Simulation summary

compound & space group & functional & conduction-electron plasma energy [eV] \\
\hline
CsLa3Te4 & P63/mmc & r²SCAN+rVV10, from the optical spectrum & 2.50 \\
Zr3C2S & P63/mmc & r²SCAN, from the optical spectrum & 3.15 \\
ScTi2N2 & R-3m & r²SCAN, from the optical spectrum & 3.18 \\
TiOF & P4/mmm & r²SCAN+D4, from the optical spectrum & 4.89 \\
PrGeSi & Imma, No. 74 & r²SCAN, from the optical spectrum & 5.11 \\
Pt$_{7}$Cu & Fm$\bar{3}$m, No. 225 & r²SCAN, from the optical spectrum & 7.36 \\
BiReO$_{4}$ & Cmcm, No. 63 & r²SCAN, from the optical spectrum & 3.69 \\
Zr6N5 & C2/m & r²SCAN, from the optical spectrum & 3.81 \\
Zr$_{3}$Cu$_{2}$Zn & Fd$\bar{3}$m, No. 227 & r²SCAN, from the optical spectrum & 2.33 \\
PrCuIn & P$\bar{6}$2m, No. 189 & r²SCAN+rVV10, from the optical spectrum & 2.85 \\
Y5CSe4 & I4/m & r²SCAN, from the optical spectrum & 4.47 \\
TaAu4 & I4/mmm & r²SCAN, from the optical spectrum & 6.49 \\